At the MACE-MPA-0 (machine-learned potential) level, baddeleyite (ZrO2) (at 7.5 GPa) shows a relative enthalpy ΔH vs. the P42/nmc polymorph of -16.10 meV atom⁻¹.